Simulation summary

Task: estimate the PBEsol result for MoW5 (C2/m).
Answer: average first-shell bond length around the W site 2.887 Å